Computed values

Ba2 Sn1 Te3 (C2/c), (001) plane strained biaxially by -1.5% by r2SCAN-L => calculated E_gap 1.90 eV